Calculated properties

According to r²SCAN, TlMgF3 (space group Pm-3m) has a net magnetic moment μ of 0.00 Bohr magnetons per atom. According to r²SCAN, TiPo (space group P63/mmc) has a net magnetic moment μ of 0.00 Bohr magnetons per atom. According to r2SCANh, spinel Sc2CdS4 has a net magnetic moment μ of 0.00 Bohr magnetons per atom. According to r2SCAN+rVV10, triclinic WYN2 (space group #2) has a net magnetic moment μ of 0.00 Bohr magnetons per atom. According to PBEsol, RbRe3As2 (space group C2/m) has a net magnetic moment μ of 0.00 Bohr magnetons per atom. According to r2SCAN+U, cubic Cu7La8AsO24 (space group #221) has a net magnetic moment μ of 0.00 Bohr magnetons per atom. At the r²SCAN level, orthorhombic ZnCu3Sr3 (space group #63) shows a net magnetic moment μ of 0.00 Bohr magnetons per atom. At the r²SCAN level, rhombohedral Al4CdSb4S (space group #160) shows a net magnetic moment μ of 0.00 Bohr magnetons per atom. According to r2SCAN+rVV10, ThB4 (space group P4/mbm) has a net magnetic moment μ of 0.00 Bohr magnetons per atom. At the r2SCAN+rVV10 level, K4SiSe4 (space group P42/nmc) shows a net magnetic moment μ of 0.00 Bohr magnetons per atom. At the HSE06 level, monoclinic ZnCu2SiSeS3 (space group #7) shows a net magnetic moment μ of 0.00 Bohr magnetons per atom. According to r²SCAN, tetragonal Ir3Hf2Ca (space group #123) (remark: the magnetic order is undecided) has a net magnetic moment μ of 0.01 Bohr magnetons per atom. At the r²SCAN level, tetragonal V16Bi15AsO64 (space group #119) shows a net magnetic moment μ of 0.00 Bohr magnetons per atom. At the r²SCAN level, tetragonal Au2ThSi2 (space group #139) shows a net magnetic moment μ of 0.00 Bohr magnetons per atom. At the HSE06 level, CaAl2Se4 (space group Fddd) shows a net magnetic moment μ of 0.00 Bohr magnetons per atom. According to r²SCAN, orthorhombic Au3Pd5 (space group #65) has a net magnetic moment μ of 0.00 Bohr magnetons per atom. According to HSE06+D3, monoclinic arsenic trisulfide (As2S3) (space group #14) has a net magnetic moment μ of 0.00 Bohr magnetons per atom. According to r²SCAN, tetragonal Sn2Mg4Ca (space group #136) has a net magnetic moment μ of 0.00 Bohr magnetons per atom. At the r²SCAN level, monoclinic Sc5Se6 (space group #12) shows a net magnetic moment μ of 0.00 Bohr magnetons per atom. According to r²SCAN, Mg3WN4 (space group Pmn21) has a net magnetic moment μ of 0.00 Bohr magnetons per atom. At the r2SCAN+rVV10 level, O3-NaCoO2 (space group R-3m) shows a net magnetic moment μ of 0.00 Bohr magnetons per atom. At the r²SCAN level, monoclinic BiLi5O5 (space group #12) shows a net magnetic moment μ of 0.00 Bohr magnetons per atom. According to r²SCAN, cubic Hf8BC7 (space group #225) has a net magnetic moment μ of 0.00 Bohr magnetons per atom. According to r2SCAN+rVV10, orthorhombic AlMg2AgSe4 (space group #31) has a net magnetic moment μ of 0.00 Bohr magnetons per atom.